Computed values

* ordered Hf0.5Zr0.5S2 (space group C2/m, no. 12), two-dimensional structure, 2 ML: rev-vdW-DF2 electron affinity 5.52 eV
* N2SiZn (space group R3m, no. 160), (11-20) face, 6.2 Å thick: DFT-LDA electron affinity 4.32 eV
* ordered Cd0.5Zn0.5Te (space group P3m1, no. 156), (11-20) face, 4.5 Å thick: GGA-PBE electron affinity 3.23 eV
* CrPS4 (space group C2/m, no. 12), two-dimensional structure, 2 ML: DFT-LDA electron affinity 5.17 eV
* I2Zn (space group P42/nmc, no. 137), two-dimensional structure, 2 ML: rVV10 electron affinity 3.77 eV
* antifluorite K2S, (111) face, 8.6 Å thick: HSEsol electron affinity 1.03 eV
* Li2NbBiO6 (space group R-3), (11-20) surface, 10.5 Å film: PBE0@PBE electron affinity 5.95 eV
* Rb2PdC2 (space group P-3m1), (11-20) surface, 8.0 Å film: r²SCAN electron affinity 1.59 eV
* wurtzite ZnSe (space group P63mc), (10-10) surface, 3.4 Å film: HSE06@PBE electron affinity 3.06 eV [experiment: ZnSe (F-43m): electron affinity 4.09 eV (approximate value)]
* Br2Pb (space group P63mc, no. 186), two-dimensional structure, 4 ML: GGA-PBEsol (remark: doubtful) electron affinity 4.10 eV
* S3Sb2 (space group R-3m, no. 166), two-dimensional structure, 1 monolayer: HSEsol electron affinity 5.06 eV
* CrF2 (space group P21/c, no. 14), (010) face, 9.3 Å thick: PBE+U electron affinity 4.05 eV